1. Ca$_{2}$InTa$_{3}$O$_{10}$ (space group P4/mmm, no. 123): r2SCAN meta-GGA average electron effective mass 0.44 m0
2. Si3P2 (space group C2/m): DD-r²SCANH calculated band gap 0.64 eV